Calculated properties

| Crystal | Case | Theory | Remark | min. O-Zr bond distance [angstrom] | Longest O-Zr bond distance [angstrom] | Bond length between surface O and adsorbate Hf [angstrom] |
|---|---|---|---|---|---|---|
| hydroxylated monoclinic ZrO2(001), with 7.5 bridging OH per nm² | surface O atom (bonded to 2 Zr, and to Hf of the adsorbate; 0.7 Å below the adsorbate-free surface's top heavy atom; one of 2 alike) beside the adsorbed product of the step O-Hf(NMe2)3* + H2O → O-Hf(NMe2)2(OH)* + HNMe2 (earlier: Hf(NMe2)4 binds at O-H and loses NMe2 as HNMe2), coverage 0.93 per nm² | r²SCAN+rVV10 | the product may have lower forms | 2.04 | 2.17 | 2.17 |